compound & space group & theory & result \\
\hline
Nb$_{6}$WMn & I4/mmm, #139 & r2SCAN meta-GGA & main component V$_{zz}$ of the EFG tensor at W -18.6 ×10²¹ V/m²; asymmetry parameter η of the W EFG tensor 0.02 \\
Pt$_{3}$ScCa$_{2}$Ge$_{4}$ & P$\bar{4}$m2 & r2SCAN meta-GGA & main component V$_{zz}$ of the EFG tensor at Ca 1.35 ×10²¹ V/m²; asymmetry parameter η of the Ca EFG tensor 0.37; absolute value of eQV_zz/h at the calcium nucleus 1.33 MHz; highest-frequency Ca NQR line 0.281 MHz; main component V$_{zz}$ of the EFG tensor at Sc 0.91 ×10²¹ V/m²; asymmetry parameter η of the Sc EFG tensor 0.00 \\